rhombohedral Sc₄Se₃Te₃ (R3̄m, rhombohedral), +0.75% biaxial strain in the (0001) plane by r2SCAN+D3(BJ) -> atomic volume 27.1 Å3/atom
tetragonal Ti₂ZnGa (P4/mmm, tetragonal), +1.2% biaxial strain in the (001) plane by AM05 -> atomic volume 15.1 Å3/atom
hexagonal Te₂Se (P6₃mc, hexagonal) by DFT (LDA) -> mh* (harmonic average over directions) 0.294 m_e
tetragonal IrPtNiGa (P4/nmm, tetragonal) by HISS (remark: doubtful: it relaxed to a cell whose proportions differ from the given one's by over 8%) -> average DOS within approximately ±0.2 eV of the Fermi level 0.176 states/eV per atom, spin polarisation near the Fermi level -0.87 %, largest single-site spin moment (m_max) 1.350 Bohr magnetons
YSc2InN4 (Pmmm) by optB88-vdW (remark: without LO-TO splitting) -> highest phonon wavenumber at q = 0 (without LO–TO splitting) 594 cm^-1
triclinic C₆Al₂Cl₁₀N₂S₄ (P1̄, triclinic), -1% uniaxial strain along [001] by HSE06+D3 -> calculated lowest direct band-gap energy E_dir 1.496 eV
ThTlCuSe3 (Cmcm) by DFT-PBEsol -> threshold energy for strong absorption (10 per micrometer) 2.408 eV, reflectivity at 589 nm 34.49 %, refractive index at 589 nm 3.842, extinction coefficient at 589 nm 0.122, refractive index at 193 nm 1.444, extinction coefficient at 193 nm 2.069
tetragonal CeIrAl₄Ga₂ (P4/mmm, tetragonal) by optB88-vdW -> average DOS within approximately ±0.2 eV of the Fermi level 0.995 states/eV per atom
tetragonal MoBO₄ (I4̄, tetragonal) by DFT-PBEsol -> calculated bandgap 0.26 eV
cubic MoPt₃ (Pm3̄m, cubic) by HSE12s -> atomic volume 15.3 Å3/atom
cubic Mo₂AuSe₄ (Fd3̄m, cubic) by PET-OMat-S (machine-learned potential) (remark: not the ground state) -> Hill-averaged shear modulus GH 34.39 GPa, modulus of elasticity (Hill average) 87.71 GPa, elastic stiffness c11 104.2 GPa, elastic stiffness c12 45.51 GPa, elastic stiffness c44 38.23 GPa, Poisson's ratio (Hill) 0.275
tetragonal ZrCrAl₆ (P4/mmm, tetragonal) by LDA+SOC -> calculated bandgap 0.00 eV
rhombohedral C₁₃P₂ (R3̄m, rhombohedral) by DFT-HSE06 -> calculated bandgap 2.60 eV
orthorhombic VS₃ (Cmcm, orthorhombic), on the lattice of NbS3 by vdW-DF-C09 -> average DOS within approximately ±0.2 eV of the Fermi level 0.565 states/eV per atom, spin polarisation near the Fermi level 70.66 %, largest single-site spin moment (m_max) 1.018 Bohr magnetons
Ga2HfO5 (Cmcm) by SevenNet-l3i5 (machine-learned potential) -> atomic volume 12.4 Å3/atom
NbW2CN2 (Amm2), -3% uniaxial strain along [100], other dimensions held by DFT-PBEsol -> average DOS within approximately ±0.2 eV of the Fermi level 0.298 states/eV per atom, strain energy Es 27.34 meV/atom, σ (uniaxial, tension positive) -28.66 GPa